Calculated properties

rhombohedral CsNa₂PuI₆ (space group #146) | r2SCAN+rVV10 shifted to the HSE06 gap | ordinary refractive index at 589 nm: 1.85 | refractive index at 589 nm for light polarized along c: 1.86
hexagonal GdYH₂Br₄ (space group #187) | r2SCAN+rVV10 shifted to the HSE06 gap | ordinary refractive index at 589 nm: 2.10 | refractive index at 589 nm for light polarized along c: 2.02
orthorhombic V₂O₃F (space group #38) | r2SCAN+U shifted to the HSE06 gap | index of refraction along a at a wavelength of 589 nm: 3.37 | real part of the refractive index for E ∥ b at 589 nm: 3.63 | refractive index at 589 nm for light polarized along c: 3.07
orthorhombic PbS₃O₁₀ (space group #60) | r2SCAN shifted to the HSE06 gap with spin–orbit coupling | index of refraction along a at a wavelength of 589 nm: 1.73 | real part of the refractive index for E ∥ b at 589 nm: 1.74 | refractive index at 589 nm for light polarized along c: 1.74
MgNpCl6 (space group R-3) | r2SCAN+rVV10 shifted to the HSE06 gap | ordinary refractive index at 589 nm: 1.88 | refractive index at 589 nm for light polarized along c: 1.89
triclinic PdSe₆Br₂ (space group #2) | r2SCAN+rVV10 shifted to the HSE06 gap | n(589 nm) at 7° from the a axis: 2.78 | refractive index n at 34° from [010] (λ = 589 nm): 3.42 | refractive index (589 nm, 54° from c): 3.76
trigonal PbInMoF₆ (space group #163) | r2SCAN+U shifted to the HSE06 gap | ordinary refractive index at 589 nm: 1.89 | refractive index at 589 nm for light polarized along c: 1.87
monoclinic Cu₃Sn(PO₄)₄ (space group #6) | r2SCAN shifted to the HSE06 gap | refractive index (589 nm, 37° from c): 1.70 | n(589 nm) at 35° from the a axis: 2.04 | real part of the refractive index for E ∥ b at 589 nm: 2.92
trigonal K₃Mg₂CdCl₉ (space group #164) | r2SCAN+rVV10 shifted to the HSE06 gap | ordinary refractive index at 589 nm: 1.70 | refractive index at 589 nm for light polarized along c: 1.71
Mg3FeO4 (space group Fmmm) | r2SCAN+U shifted to the HSE06 gap | index of refraction along a at a wavelength of 589 nm: 1.88 | real part of the refractive index for E ∥ b at 589 nm: 1.86 | refractive index at 589 nm for light polarized along c: 1.84
Rb3Bi2InS6 (space group C2/m) | r2SCAN shifted to the HSE06 gap with spin–orbit coupling | refractive index at 589 nm normal to the ab plane: 2.78 | index of refraction along a at a wavelength of 589 nm: 3.23 | real part of the refractive index for E ∥ b at 589 nm: 3.23
tetragonal BaGa₂Te₄ (space group #97) | r2SCAN+rVV10 shifted to the HSE06 gap | ordinary refractive index at 589 nm: 3.07 | refractive index at 589 nm for light polarized along c: 3.44